Q: What does r²SCAN+rVV10 give for the Pt(111)/wz-Al0.67Sc0.33N(0001)/Pt(111) heterostructure under short-circuit conditions (8 cation planes thick, ordered alloy with zigzag chains of the rarer cation, fcc Pt strained to fit the film, abrupt single-domain model, with 1 N removed and 1 O added for each outermost cation at its top interface, polarized toward the top interface, planes counted from the interface that the polarization points away from) (remark: not checked against measurements)?
A: The average Bader charge of the cations in cation plane 7 is 2.25 e and the average Bader charge of the cations in cation plane 8 is 2.14 e.

Q: What does r²SCAN+rVV10 give for an orthorhombic (Pca2_1) Hf0.5Zr0.5O2(001) ferroelectric capacitor with Cr(110) electrodes at zero bias (8 cation planes thick, ordered alloy, bcc Cr strained to fit the film, abrupt single-domain model, polarization counted from cubic fluorite, polarized from bottom to top, with one O moved from the film's outermost layer into the electrode at the top interface, one per 79 Å², neutral cell, planes counted from the interface that the polarization points away from) (remark: not checked against measurements; the electrode is strained by up to 5.4%)?
A: The average Bader charge of the cations in cation plane 7 is 2.67 e and the average Bader charge of the cations in cation plane 8 is 2.20 e.

Task: estimate the r²SCAN+rVV10 result for ferroelectric orthorhombic (Pca2_1) Hf0.5Zr0.5O2(111) sandwiched between short-circuited Rh(111) electrodes (ordered alloy, 10 cation layers thick, Rh (fcc) strained to the film's in-plane lattice, single-domain state, abrupt interfaces, polarization zero at cubic fluorite, layer 1 on the negative bound-charge side) (remark: not checked against measurements).
Answer: average Bader charge of the cations in cation plane 7 2.67 e, average Bader charge of the cations in cation plane 8 2.67 e, average Bader charge of the cations in cation plane 9 2.67 e and average Bader charge of the cations in cation plane 10 2.54 e

Q: What does r²SCAN+rVV10 give for (0001)-oriented wurtzite Ga0.67Sc0.33N between short-circuited ruthenium-terminated RuAl(001) electrodes (8 cation planes thick, ordered alloy with zigzag chains of the rarer cation, CsCl-type RuAl strained to fit the film, single domain, planes counted from the interface that the polarization points away from) (remark: not checked against measurements; an interface reacted)?
A: The average Bader charge of the cations in cation plane 7 is 1.63 e and the average Bader charge of the cations in cation plane 8 is 1.33 e.

Q: What does r²SCAN+rVV10 give for a short-circuited IrO2(110)/P4mm-PbTiO3(001)/IrO2(110) heterostructure with O-terminated IrO2 at both interfaces (11 cation planes thick, ending in PbO, rutile IrO2 strained to fit the film, single domain, planes counted from the interface that the polarization points away from) (remark: not checked against measurements; an electrode reconstructed; an interface reacted)?
A: The average Bader charge of the cations in cation plane 7 is 1.43 e, the average Bader charge of the cations in cation plane 8 is 2.28 e, the average Bader charge of the cations in cation plane 9 is 1.43 e, the average Bader charge of the cations in cation plane 10 is 2.28 e and the average Bader charge of the cations in cation plane 11 is 1.31 e.

Q: What does r²SCAN+rVV10 give for a shorted capacitor of wurtzite Ga0.67Sc0.33N (0001) between Ti-ended TiB2(0001) electrodes (8 cation planes thick, ordered alloy with zigzag chains of the rarer cation, AlB2-type TiB2 strained to fit the film, single domain, planes counted from the interface that the polarization points away from) (remark: not checked against measurements; the electrode is strained by up to 5.3%; an interface reacted)?
A: The average Bader charge of the cations in cation plane 7 is 1.25 e and the average Bader charge of the cations in cation plane 8 is 0.67 e.

Q: What does r²SCAN+rVV10 give for (001)-oriented polar orthorhombic HfO2 (space group Pca2_1) between short-circuited carbon-terminated TiC(111) electrodes (8 cation planes thick, rock-salt TiC strained to fit the film, single domain, polarization counted from cubic fluorite, planes counted from the interface that the polarization points away from) (remark: not checked against measurements; an electrode reconstructed; an interface reacted)?
A: The average Bader charge of the cations in cation plane 7 is 2.65 e and the average Bader charge of the cations in cation plane 8 is 2.44 e.

Q: What does r²SCAN+rVV10 give for an orthorhombic (Pca2_1) Hf0.5Zr0.5O2(001) ferroelectric capacitor with W(110) electrodes at zero bias (8 cation planes thick, ordered alloy, bcc W strained to fit the film, abrupt single-domain model, polarization counted from cubic fluorite, with Mo in place of all the outermost cations and 1 O added for each outermost cation at its top interface, polarized toward the top interface, planes counted from the interface that the polarization points away from) (remark: not checked against measurements)?
A: The average Bader charge of the cations in cation plane 7 is 2.65 e and the average Bader charge of the cations in cation plane 8 is 1.84 e.

Task: estimate the r²SCAN+rVV10 result for a tetragonal P4mm KNbO3(001) slab between two Rh-terminated RhAl(001) contacts held at the same potential (N = 16 cation planes, terminations NbO2 (bottom) and KO (top), RhAl electrodes, CsCl structure, in-plane lattice set by the film, sharp interfaces, single domain, P toward the top interface, planes indexed from the interface that P points away from) (remark: not checked against measurements; the electrode is strained by up to 5.6%).
Answer: average Bader charge of the cations in cation plane 7 2.85 e, average Bader charge of the cations in cation plane 8 0.83 e, average Bader charge of the cations in cation plane 9 2.85 e, average Bader charge of the cations in cation plane 10 0.83 e, average Bader charge of the cations in cation plane 11 2.85 e and average Bader charge of the cations in cation plane 12 0.83 e

Q: What does r²SCAN+rVV10 give for tetragonal (P4mm) KNbO3(001) sandwiched between short-circuited V(001) electrodes (16 cation planes thick, ending in NbO2 below and KO above, bcc V strained to fit the film, abrupt single-domain model, polarized away from the top interface, reached by spontaneous reversal from the opposite polarity, planes counted from the interface that the polarization points away from) (remark: not checked against measurements; the electrode is strained by up to 5.8%)?
A: The average Bader charge of the cations in cation plane 7 is 0.83 e, the average Bader charge of the cations in cation plane 8 is 2.84 e, the average Bader charge of the cations in cation plane 9 is 0.83 e, the average Bader charge of the cations in cation plane 10 is 2.84 e, the average Bader charge of the cations in cation plane 11 is 0.83 e and the average Bader charge of the cations in cation plane 12 is 2.84 e.

Task: estimate the r²SCAN+rVV10 result for a polar orthorhombic Hf0.5Zr0.5O2(001) thin film (space group Pca2_1) with silicon-terminated CoSi2(001) top and bottom electrodes shorted together (8 cation planes thick, ordered alloy, fluorite-type CoSi2 strained to fit the film, abrupt single-domain model, polarization counted from cubic fluorite, with 1/2 O added for each outermost cation at its top interface, polarized toward the top interface, planes counted from the interface that the polarization points away from) (remark: not checked against measurements; the electrode is strained by up to 5.1%).
Answer: average Bader charge of the cations in cation plane 7 2.66 e and average Bader charge of the cations in cation plane 8 2.51 e

Q: What does r²SCAN+rVV10 give for a shorted capacitor of wurtzite AlN (0001) between Al(111) electrodes (12 cation planes thick, fcc Al strained to fit the film, abrupt single-domain model, planes counted from the interface that the polarization points away from) (remark: not checked against measurements; an electrode reconstructed)?
A: The average Bader charge of the cations in cation plane 7 is 2.40 e, the average Bader charge of the cations in cation plane 8 is 2.40 e, the average Bader charge of the cations in cation plane 9 is 2.40 e, the average Bader charge of the cations in cation plane 10 is 2.40 e, the average Bader charge of the cations in cation plane 11 is 2.40 e and the average Bader charge of the cations in cation plane 12 is 2.12 e.

Task: estimate the r²SCAN+rVV10 result for an orthorhombic (Pca2_1) HfO2(001) ferroelectric capacitor with W(110) electrodes at zero bias (8 cation planes thick, bcc W strained to fit the film, abrupt single-domain model, polarization counted from cubic fluorite, with 1/2 O added for each outermost cation at its top interface, polarized away from the top interface, planes counted from the interface that the polarization points away from) (remark: not checked against measurements).
Answer: average Bader charge of the cations in cation plane 7 2.65 e and average Bader charge of the cations in cation plane 8 2.29 e

Task: estimate the r²SCAN+rVV10 result for (0001)-oriented wurtzite Al0.67Sc0.33N between short-circuited titanium-terminated TiN(111) electrodes (8 cation planes thick, ordered alloy with zigzag chains of the rarer cation, rock-salt TiN strained to fit the film, abrupt single-domain model, with Pt in place of the metal of the electrode's first plane at its top interface, polarized away from the top interface, planes counted from the interface that the polarization points away from) (remark: not checked against measurements; the electrode is strained by up to 5.6%; an electrode reconstructed).
Answer: average Bader charge of the cations in cation plane 7 2.22 e and average Bader charge of the cations in cation plane 8 1.76 e

Task: estimate the r²SCAN+rVV10 result for tetragonal (P4mm) PbZr0.5Ti0.5O3(001) sandwiched between short-circuited Cr(001) electrodes (16 cation planes thick, ending in (Zr,Ti)O2 below and PbO above, ordered alloy, bcc Cr strained to fit the film, abrupt single-domain model, polarized toward the top interface, planes counted from the interface that the polarization points away from) (remark: not checked against measurements).
Answer: average Bader charge of the cations in cation plane 7 2.46 e, average Bader charge of the cations in cation plane 8 1.40 e, average Bader charge of the cations in cation plane 9 2.46 e, average Bader charge of the cations in cation plane 10 1.40 e, average Bader charge of the cations in cation plane 11 2.46 e and average Bader charge of the cations in cation plane 12 1.40 e

Q: What does r²SCAN+rVV10 give for a short-circuited stack of SrO-terminated SrRuO3(001) bottom electrode, tetragonal P4mm BaTiO3 (001) film and Al(001) top electrode (17 cation planes thick, ending in TiO2, cubic perovskite SrRuO3 and fcc Al strained to fit the film, abrupt single-domain model, polarized away from the top interface, reached by spontaneous reversal from the opposite polarity, planes counted from the interface that the polarization points away from) (remark: not checked against measurements; an electrode reconstructed)?
A: The average Bader charge of the cations in cation plane 7 is 2.28 e, the average Bader charge of the cations in cation plane 8 is 1.56 e, the average Bader charge of the cations in cation plane 9 is 2.28 e, the average Bader charge of the cations in cation plane 10 is 1.56 e, the average Bader charge of the cations in cation plane 11 is 2.28 e and the average Bader charge of the cations in cation plane 12 is 1.56 e.